Computed values

A Be_C center in 4H-SiC (4H polytype, charge -1, spin 1/2, on the quasi-cubic site of C, about Cs symmetry, nucleus: Si with 3 C at 1.90 to 1.91 Å and 1 Be at 1.97 Å, 1.97 Å from the atom with the most spin, mean of 2 alike) was studied in DD-PBE0 on HSE06 geometries (remark: the isotropic part lacks core polarization), where its ²⁹Si isotropic hyperfine coupling constant equals 24.0 MHz and its silicon-29 dipolar hyperfine coupling constant (A∥ − A_iso)/2 equals 0.68 MHz.